## tetragonal ScNb2Mg (No. 123)
PET-OMat-S (machine-learned potential) results
elastic constant C44: 54.90 GPa
Poisson's ratio (Hill average): 0.387

## tetragonal BaRh2GeAs (No. 107)
MACE-MPA-0 (machine-learned potential) results
elastic constant C44: 37.07 GPa
Poisson's ratio (Hill average): 0.283
longitudinal speed of sound in a polycrystal: 4.030 km/s
transverse speed of sound in a polycrystal: 2.217 km/s
elastic Debye temperature: 262.2 K